First-principles data

compound & space group & theory & remark & result \\
\hline
trigonal indium aluminum molybdenum oxide InAlMo2O8 & P-3m1, trigonal & DFT-PBEsol & doubtful: two programs disagree under PBEsol & lowest Γ-point phonon frequency excluding acoustic modes (imaginary reported as negative) 27.75 cm^-1 \\
Li4NI & R-3m & DD-RSH-CAM & - & calculated band gap Eg 3.30 eV \\
rhombohedral Zn3CdS3Se & R3m, rhombohedral & Stillinger-Weber (force field) & - & Hill-averaged shear modulus GH 36.05 GPa; aggregate Young's modulus Y (VRH) 93.89 GPa; C11 127.8 GPa; C12 53.21 GPa; C13 52.79 GPa; C33 139.9 GPa \\
RuSi2 & Fm-3m & DFT-r2SCAN & - & N(E) within ~0.2 eV of EF 0.692 states/eV per atom; ⟨vF⟩ 6.018 10⁵ m/s \\